Compound; Space group; Case; Theory; Remark; Result
I5In2Tl3; #12; (100) surface, 14.0 Å film; LDA; doubtful: the cells may differ in a second way, such as a distortion that only some of them made, so their differences needn't come from the stated change; VBM depth below vacuum 5.61 eV
AlRu4Ta3; #166; (11-20) surface, 10.9 Å film; optB88-vdW; -; electron work function 4.48 eV
ordered AlAs0.6Sb0.4; #8; (010) surface, 8.3 Å film; MS0; -; VBM depth below vacuum 5.41 eV
As2Cr3Fe3Ge; #189; -; r2SCAN; doubtful: it relaxed to a cell whose proportions differ from the given one's by over 8%; "electronic DOS in a window of about ±0.2 eV centered on the Fermi energy 0.651 states/eV per atom; degree of spin polarisation around EF -53.57 %; highest spin magnetic moment among all atomic sites 3.148 μB"
BaSr2GaO4F; I4/mcm; Se substituting for O, 1 in 16; PBEsol; -; "calculated largest Eg near the Fermi energy 3.393 eV; calculated E_gap (HOMO-LUMO) 3.393 eV"
HfNW; #156; (11-20) surface, 6.2 Å film; PBEsol; -; calculated band gap 0.00 eV
HfMo2Nb6; #12; (001) surface, 9.3 Å film; HISS; -; electron work function 3.55 eV
Cd2HgTe4Zn; #6; V_Hg (q = 0), 32-atom cell; r2SCAN; doubtful: the moment doesn't fit the electron count, so bands are partly filled on this k-mesh; "calculated largest Eg near the Fermi energy 0.938 eV; calculated E_gap (HOMO-LUMO) 0.000 eV"
Se3Sn2; #62; (010) surface, 6.0 Å film; PBEsol; doubtful: the cells may differ in a second way, such as a distortion that only some of them made, so their differences needn't come from the stated change; electron affinity 4.41 eV
Co2Mn3; #15; -; r2SCAN; without LO-TO splitting; highest-frequency Γ mode without LO–TO splitting 318 cm⁻¹
BaF6Sn; #225; (001) surface, 4.5 Å film; r2SCAN; -; calculated min. direct gap 6.453 eV
AsPd4Sn3Sr2; #115; Ag_Pd (site 3 of 3), 1 in 16; r2SCAN; -; electronic DOS in a window of about ±0.4 eV centered on the Fermi energy 0.448 states/eV per atom